DFT results

Task: estimate the DD-r2SCANH with spin-orbit coupling result for BaV2O6 (space group C222).
Answer: calculated band gap 5.55 eV

Task: estimate the HSE06+D3 result for ordered In0.75Al1.25O3 (space group Ia-3d).
Answer: calculated band gap 4.46 eV

In experiments on Cu0.75Ni0.25 (alloy, Fm-3m), the band gap is 0 eV (metallic, no gap).
Q: What does BEEF-vdW give for NiCu3 (space group Pm-3m)?
A: The calculated band gap is 0.00 eV.

Task: estimate the HSE06 result for Ga8Te12Se3 (space group C2/c).
Answer: calculated band gap 1.19 eV

Measurements on Ca3N2 (Ia-3) find a band gap of 1.55 eV (α, anti-bixbyite).
Q: What does HSE06 give for cubic Ca3N2?
A: The calculated band gap is 2.06 eV.

Q: What does r2SCAN+rVV10 give for BaZnVF7 (space group P2_1/c)?
A: The calculated band gap is 1.07 eV.

Task: estimate the HSE06 result for MgIn2GeN4 (space group Pmn2_1).
Answer: calculated band gap 2.10 eV

Task: estimate the r2SCANh result for BiInO3 (space group Pna21).
Answer: calculated band gap 4.19 eV

Task: estimate the r2SCAN+rVV10 result for ordered Cd0.5Zn0.5Te0.5Se0.5 (space group R3m).
Answer: calculated band gap 1.18 eV

Task: estimate the HSE06 result for Ca2AgSbO6 (space group P2_1/m).
Answer: calculated band gap 1.77 eV

Q: What does DD-r2SCANH with spin-orbit coupling give for MoN2 (space group Fd-3m)?
A: The calculated band gap is 0.66 eV.

Task: estimate the HSE06 result for SrAg2GeSe4 (space group I-4).
Answer: calculated band gap 1.60 eV

Task: estimate the r2SCAN0 result for Rb16CuHg7F32 (space group Pmmm).
Answer: calculated band gap 4.45 eV

Task: estimate the r2SCAN result for CaMnGe (space group P4/nmm).
Answer: calculated band gap 0.25 eV

Q: What does r2SCAN+rVV10 give for CaSi2B2O8 (space group P-1)?
A: The calculated band gap is 6.70 eV.

Task: estimate the r2SCAN+rVV10 result for Rb3AuSn4 (space group Pmmn).
Answer: calculated band gap 0.72 eV

Q: What does HSE06 give for FeSn2(CN)6 (space group P-3)?
A: The calculated band gap is 4.75 eV.

Task: estimate the HSE06+D3 result for ordered Hg0.75Zn0.25Te (space group I-42m).
Answer: calculated band gap 0.59 eV

Task: estimate the HSE06 result for GaAl31N32 (space group P-43m).
Answer: calculated band gap 4.55 eV

Q: What does DD-r2SCANH with spin-orbit coupling give for BaMg2Ga2N4 (space group Cm)?
A: The calculated band gap is 3.62 eV.

Q: What does HSE06 give for Sr3PdAs2 (space group Pnma)?
A: The calculated band gap is 0.58 eV.

Q: What does HSE06 give for Cd3Te2S (space group P3m1)?
A: The calculated band gap is 0.99 eV.

Q: What does an optimally tuned hybrid with spin-orbit coupling give for Ca4Sb2Te (space group I-42d)?
A: The calculated band gap is 1.92 eV.

Q: What does r2SCAN give for CaGe(BO3)2 (space group R-3)?
A: The calculated band gap is 5.47 eV.